monoclinic WVCa2O6 [C2/m] | r²SCAN+U | V 3d electron count per atom (filled states) 3.4 | band center ε_3d − E_VBM of occupied V states -1.72 eV | W 5d electron count per atom (filled states) 3.1 | band center ε_5d − E_VBM of occupied W states -6.89 eV | O 2p electron count per atom (filled states) 5.1 | band center ε_2p − E_VBM of occupied O states -5.18 eV